Computed values

[DFT (PBEsol)] LaYNb2O8 (C2): distance from oxygen to the closest atom in its first coordination shell = 1.849 angstrom, distance from oxygen to the furthest atom in its first coordination sphere = 1.931 angstrom
[r2SCAN meta-GGA] SnGe2O6 (C2): distance from oxygen to the closest atom in its first coordination shell = 1.737 angstrom, distance from oxygen to the furthest atom in its first coordination sphere = 1.949 angstrom
[DFT (PBEsol)] LiGeTaO5 (C2/c): distance from oxygen to the closest atom in its first coordination shell = 1.754 angstrom, distance from oxygen to the furthest atom in its first coordination sphere = 1.978 angstrom
[DFT (PBEsol)] Ga3AlO6 (Cm): distance from oxygen to the closest atom in its first coordination shell = 1.834 angstrom, distance from oxygen to the furthest atom in its first coordination sphere = 2.068 angstrom
[DFT (PBEsol)] GeHf3O8 (C2): distance from oxygen to the closest atom in its first coordination shell = 1.745 angstrom, distance from oxygen to the furthest atom in its first coordination sphere = 1.938 angstrom
[DFT (PBE)] ordered Cd0.5Zn0.5O (Cm): distance from oxygen to the closest atom in its first coordination shell = 1.985 angstrom, distance from oxygen to the furthest atom in its first coordination sphere = 2.225 angstrom
[DFT (PBE)] Na4B2O5 (C2/c): distance from oxygen to the closest atom in its first coordination shell = 1.370 angstrom, distance from oxygen to the furthest atom in its first coordination sphere = 1.450 angstrom
[DFT (PBE)] ordered CdScIn0.5Ga0.5O4 (C2/m): distance from oxygen to the closest atom in its first coordination shell = 2.049 angstrom, distance from oxygen to the furthest atom in its first coordination sphere = 2.226 angstrom
[DFT (PBEsol)] perovskite-type RbNbO3 (Amm2), +2.4% uniaxial strain along [001], other dimensions held (remark: doubtful): distance from oxygen to the closest atom in its first coordination shell = 1.856 angstrom
[DFT (PBE)] NbO2 (C2/m): distance from oxygen to the closest atom in its first coordination shell = 1.786 angstrom, distance from oxygen to the furthest atom in its first coordination sphere = 2.123 angstrom
[DFT (PBE)] ordered CaW0.5Mo0.5O4 (C2): distance from oxygen to the closest atom in its first coordination shell = 1.761 angstrom, distance from oxygen to the furthest atom in its first coordination sphere = 1.933 angstrom
[DFT (PBE)] ordered In0.5Ga1.5O3 (Cm): distance from oxygen to the closest atom in its first coordination shell = 1.874 angstrom, distance from oxygen to the furthest atom in its first coordination sphere = 2.173 angstrom
[DFT-LDA] CrPdOSe (Pm): distance from oxygen to the closest atom in its first coordination shell = 1.934 angstrom, distance from oxygen to the furthest atom in its first coordination sphere = 2.031 angstrom
[r2SCAN meta-GGA] α-TiO: distance from oxygen to the closest atom in its first coordination shell = 1.987 angstrom, distance from oxygen to the furthest atom in its first coordination sphere = 2.144 angstrom
[DFT (PBEsol)] La2TaSbO8 (Cm): distance from oxygen to the closest atom in its first coordination shell = 1.890 angstrom, distance from oxygen to the furthest atom in its first coordination sphere = 2.093 angstrom
[DFT (PBEsol)] Li2IrO3 (C2/m): distance from oxygen to the closest atom in its first coordination shell = 1.790 angstrom, distance from oxygen to the furthest atom in its first coordination sphere = 2.319 angstrom
[PBE+D3(BJ)] PtNiO4 (C2/m): distance from oxygen to the closest atom in its first coordination shell = 1.895 angstrom, distance from oxygen to the furthest atom in its first coordination sphere = 2.023 angstrom
[DFT (PBEsol)] CuCrO2 (C2/m): distance from oxygen to the closest atom in its first coordination shell = 1.839 angstrom, distance from oxygen to the furthest atom in its first coordination sphere = 1.973 angstrom
[r2SCAN meta-GGA] H4MnO2Br2 (C2/m) (remark: not the ground state): distance from oxygen to the closest atom in its first coordination shell = 0.976 angstrom, distance from oxygen to the furthest atom in its first coordination sphere = 0.976 angstrom
[rev-vdW-DF2] ordered Sn0.625Ge0.375O (Cm): distance from oxygen to the closest atom in its first coordination shell = 1.935 angstrom, distance from oxygen to the furthest atom in its first coordination sphere = 2.422 angstrom
[DFT (PBE)] ZrOHCl (Pmm2), +0.8% biaxial strain in the (001) plane (remark: doubtful): distance from oxygen to the closest atom in its first coordination shell = 0.990 angstrom, distance from oxygen to the furthest atom in its first coordination sphere = 0.990 angstrom
[DFT (PBEsol)] HAlO2, sheet, +2.4% uniaxial strain in its plane, at right angles to a shortest lattice vector (remark: doubtful): distance from oxygen to the closest atom in its first coordination shell = 0.974 angstrom
[DFT (PBE)] TiNb2TaO8 (Pm): distance from oxygen to the closest atom in its first coordination shell = 1.938 angstrom, distance from oxygen to the furthest atom in its first coordination sphere = 2.152 angstrom
[DFT (PBEsol)] Bi4NO4Br (C2/m): distance from oxygen to the closest atom in its first coordination shell = 2.183 angstrom, distance from oxygen to the furthest atom in its first coordination sphere = 2.467 angstrom